RPBE run on Ti segregated at the Σ7 (21-30)[0001] symmetric tilt grain boundary in hcp Ru, A = 0.61 nm² per solute (remark: the same calculation in r2SCAN missed its lab check) finished: min E_seg vs. substitutional solute in bulk Ru (E_seg < 0: segregation favored) = -0.94 eV